Calculated properties

ScNb$_3$Co$_8$ (#160) / DFT-HSE06 / computed band gap 0.0 eV
NbAg$_2$ (#71), in the NbPd$_2$ lattice / DFT-PBEsol / B$_0$ 241 GPa
WAg (#221) / PBEsol+SOC / mean density of states in a window of roughly ±0.2 eV centred on E$_F$ 1.221 states/eV per atom / mean Fermi speed 3.443 10⁵ m/s
Mo$_3$Co$_4$Ni$_5$ (#123), -1.5% [110] uniaxial strain / revTPSS / mean density of states in a window of roughly ±0.4 eV centred on E$_F$ 1.290 states/eV per atom
ZrMnO$_4$ (#14) / DFT-r2SCAN / directionally averaged hole effective mass (harmonic mean) 2.541 m₀ / maximum spin magnetic moment on a single atom 2.796 Bohr magnetons
Hf3Ta3In2 (I4mm) / DFT-HSE06 / computed band gap 0.0 eV
MnFe$_2$ (#69), (001) biaxial strain, ε = +0.8% / DFT-r2SCAN / total magnetic moment per atom 1.8 μ_B/atom
Pd2PtCd2O8 (C2/m), on the lattice of Pd2PtZn2O8 / HSE12 / computed band gap 3.2 eV
palladosilicide (Pd$_2$Si), (11$\bar{2}$0) biaxial strain, ε = -2% / DFT-r2SCAN / lattice parameter a 6.425 Å / length of lattice vector c 3.431 Å / ρ$_{calc}$ 9.548 g cm⁻³ / mean nearest-neighbor separation 2.448 Å / shortest Pd nearest-neighbour distance 2.397 Å / distance from palladium to the furthest atom in its first coordination sphere 2.849 Å [lab value: unstrained Pd2Si (Fe2P type, P-62m): a = 6.496, c = 3.433 Å; unstrained Pd2Si (hexagonal, large cell, P-62m): density = 9.46 g/cm³]
KAg3CdC6N6 (P312), +1.5% biaxial strain in the (0001) plane, other dimensions held / mBJ / directionally averaged hole effective mass (harmonic mean) 1.394 m₀
Ag2Sb2MnSe6 (C2), C2 order with 44% unlike pairs / DFT-PBEsol / volume 23 Å³/atom
LaCo (#194), (0001) biaxial strain, ε = +0.5% / PBEsol+SOC (remark: doubtful) / total magnetic moment per atom 0.3 μ_B/atom